DFT results

- bond-breaking step N2H4* → NH2NH* + hydrogen adatom on molybdenum (110) with a preadsorbed C6H6 density of 1.1 nm⁻², 1.75 nm² cell: harmonic transition-state theory on RPBE//rev-vdW-DF2 (remark: any barrier to entering the layer is left out) log10 of the reactive sticking probability at 300 °C, assuming no blocking by the layer -2.9
- conversion of adsorbed CH3CH(CH3)OH to adsorbed CH3CH(CH2)OH plus adsorbed hydrogen on Ru(0001) covered beforehand by 0.6 p-cymene per nm², 1.59 nm² cell, cymene: p-cymene: harmonic transition-state theory on rev-vdW-DF2 (remark: this method missed its lab check on clean surfaces' barriers; any barrier to entering the layer is left out; may be too fast, as any rise to the separated fragments isn't counted) log10 of the reactive sticking probability at 300 °C, assuming no blocking by the layer -2.3